DFT results

| Formula | Symmetry | Theory | Calculated least direct gap [eV] | Density [g/cm³] |
|---|---|---|---|---|
| orthorhombic NiK2P2 | Cmcm | r²SCANh | 1.53 | 2.71 |